Simulation summary

Compound; Symmetry; System; Method; Remark; Result
Sn2AsTe; No. 166; -; DFT (LDA); doubtful; average v_F 7.315 10⁵ m/s
PtRhRu2; No. 10; -; MS-PBEl; -; average v_F 4.583 10⁵ m/s
AuSc2Ga; No. 225; -; WC; doubtful; average v_F 3.077 10⁵ m/s
alpha-Ta2C; P-3m1; +1.6% biaxial strain in the (11-20) plane; DFT-HSE06; doubtful; average v_F 4.326 10⁵ m/s
In3Mg; No. 221; -; DFT-r2SCAN; doubtful; average v_F 13.32 10⁵ m/s
InSrLa2; No. 123; -; HISS+SOC; -; average v_F 1.829 10⁵ m/s
CV2; P-3m1; +3% uniaxial strain along [0001]; DFT-r2SCAN; doubtful; average v_F 2.312 10⁵ m/s
SrSbAs; P3m1; -; DFT-r2SCAN; doubtful; "average v_F 6.490 10⁵ m/s; intraband plasma energy for polarisation parallel to the c axis 0.964 eV; ρ_0λ along c 293.5 10⁻¹⁶ Ω m²"
SnCu2Au; No. 119; -; DFT-r2SCAN; doubtful; average v_F 9.584 10⁵ m/s
ZrS; No. 129; -; DFT-r2SCAN; doubtful; average v_F 4.759 10⁵ m/s
NiAs-type ScTe; -; +2% strain applied along the [1-100] axis; LAK; doubtful; average v_F 2.935 10⁵ m/s
ordered FeSn0.5Ge0.5; No. 123; -; DFT (LDA); doubtful; average v_F 1.807 10⁵ m/s
Cu2PdSr; No. 166; with the lattice vectors of SrAgCu2; WC; -; average v_F 6.505 10⁵ m/s
AlPtRhTi; No. 119; -; SCAN; -; average v_F 3.647 10⁵ m/s
hcp Al; -; +1.6% strain applied along the [0001] axis; HISS; -; "average v_F 16.92 10⁵ m/s; axial stress under uniaxial loading (tensile positive) 2.713 GPa"
NiAs-type TiSe; -; under biaxial strain of +1% in the (11-20) plane; DFT (LDA); doubtful; average v_F 2.318 10⁵ m/s
SnAgPd2; No. 123; -; DFT-PBEsol; doubtful; average v_F 6.837 10⁵ m/s
MoGe; No. 221; -; DFT-HSE06; doubtful; average v_F 5.116 10⁵ m/s
AlZnAgSc; No. 216; -; OFR2; -; average v_F 8.171 10⁵ m/s
AlWTaTi; No. 216; -; AM05; -; average v_F 1.935 10⁵ m/s
GaYLa2; No. 123; with the lattice vectors of La2YSn; DFT-PBEsol; -; "average v_F 2.794 10⁵ m/s; Drude ħω_p (rms average over x, y and z) 3.579 eV; bare in-plane plasma frequency ω_p,ab 3.589 eV; intraband plasma energy for polarisation parallel to the c axis 3.558 eV; product of resistivity and electron mean free path, averaged over directions 14.45 10⁻¹⁶ Ω m²; ρ_0λ within the basal plane 14.72 10⁻¹⁶ Ω m²"
NbTa2Mo; F-43m; on the lattice of NbW2Mo; BLYP; doubtful; average v_F 5.882 10⁵ m/s
CaTiIr2; P4/mmm; -; DFT-r2SCAN; doubtful; average v_F 6.291 10⁵ m/s
VPt3; Pm-3m; -2% uniaxial strain along [111]; MN15-L; doubtful; average v_F 2.944 10⁵ m/s